[DFT (PBEsol)] single niobium adatom at the B-type step edge, with its triangular microfacet, on titanium (0001) (remark: the same calculation in r2SCAN+rVV10 missed its lab check on barriers; the adatom is metastable, as it's lower once it enters or rearranges the surface; the program warned about an electronic state): terrace hopping barrier, upper terrace = 0.038 eV, diffusion barrier for hopping along the lower step edge = 0.435 eV, ΔEES for the hopping mechanism, ETS(descent) − ETS(terrace) = 1.294 eV, Ehrlich–Schwoebel barrier for exchange (step-descent saddle energy minus terrace saddle energy) = 0.100 eV
[r2SCAN with a full core hole] amorphous 4:1:1 indium-gallium-zinc oxide, O atom (neighbours In at 2.08 Å (which has 6 O), In at 2.08 Å (6 O), In at 2.13 Å (5 O)), defect-free, quenched sample 5, 1 eV broadening, energy scale calibrated to ZnO's measured peak (remark: such values missed their lab check; a learned potential made the glass): photon energy at which the O K-edge absorption cross section first reaches 0.25 Mb = 531.48 eV, O K-edge XAS intensity-weighted average energy (IWAE, 528–548 eV) = 537.88 eV, energy of the 1st of 2 peaks in the oxygen K-edge X-ray absorption spectrum = 533.2 eV, O K-edge XAS peak position (peak 2 of 2) = 538.5 eV
[r2SCAN+rVV10] hydroxylated α-cristobalite SiO2(101) (single silanols, 4.9 OH/nm²), band of the skeletal bend at CH bonded to two C and Hf (the lower in wavenumber of 2 such; 4 modes per cell) at the reacting site after the step O-H* + HfCp2Cl2 → O-Hf(C5H5)2Cl* + HCl, 1.6 nm² cell (remark: not checked against measurements; the product may have lower forms): IIR per cell (E ⊥ surface) = 0.5 km/mol
[TASK] interstitial O in the HfO2/Si(001) interface region, 0.9 Å into the Si from interface 2, the lower (001) face of Si against HfO2, bonded to 2 Si at charge 0, bonded to 2 Si at charge -2 (remark: one site in one model; its rebonding leaves an atom further out short of a bond; the defect moves or rebonds away from this site; the same calculation in HSE06 missed its lab check): effective U for charge state -1 = -4.16 eV